{"compound": "La3N2", "space_group": "R-3m", "method": "LDA", "remark": "without LO-TO splitting", "top optical phonon [cm-1]": 358}